indium phosphide, potassium dopant on an indium site (K_In), q = -2, with off-site relaxation of the potassium atom
functional: DFT (PBEsol)
distance from K to P (the 3 nearest P among the neighbors of K and of its starting site): 2.93 Å
stretching force constant between K and P (the 3 nearest P among the neighbors of K and of its starting site): 2.7 eV/Å²
distance from K to P (the 4th nearest P among the neighbors of K and of its starting site): 2.99 Å
stretching force constant between K and P (the 4th nearest P among the neighbors of K and of its starting site): 2.6 eV/Å²